{"formula": "Ag2KP", "sg": "#129", "xc": "HSE06", "computed band gap [eV]": 1.2}
{"formula": "Hf3RuB4", "sg": "Pmmm", "xc": "r2SCAN", "formation energy [eV per atom]": -1.0}
{"formula": "BaAgCu3S3", "sg": "Cmcm", "xc": "r2SCAN", "density [g/cm³]": 5.83, "energy above competing phases [meV/atom]": 82, "cohesive energy [eV/atom]": 3.89}
{"formula": "RhGaO3", "sg": "#148", "case": "gap: HSE06, wavelength: 589, thickness: 500", "xc": "an independent-particle absorption spectrum (r2SCAN, shifted to HSE06's gap)", "computed height of the onset of absorption above the band gap [eV]": 0.04, "refractive index at 589 nm": 2.49, "birefringence at 589 nm": 0.079}